Calculated properties

Compound & Symmetry & Case & Theory & Remark & Isotropic part of the zinc-67 hyperfine coupling [MHz] & ⁶⁷Zn dipolar hyperfine coupling T (A∥ = a_iso + 2T) [MHz] \\
\hline
wurtzite zinc(II) oxide & P63mc, no. 186 & (H_i–V_Zn) defect complex, charge 0, spin 1/2, about C1 symmetry, nucleus: Zn with 4 O at 1.94 to 2.00 Å, 2.0 Å from the atom with the most spin, the higher in isotropic coupling's size of 2 such & DD-PBE0 on HSE06 geometries & the isotropic part lacks core polarization & -19.8 & -2.02 \\